Calculated properties

DFT-PBE gives a two-dimensional crystal of Nb3S3Se2Te (remark: doubtful: it includes the strain energy of another functional's geometry) an E_mix (reference: NbSSe and NbSTe sheets of the same type) of -2.113 meV per atom.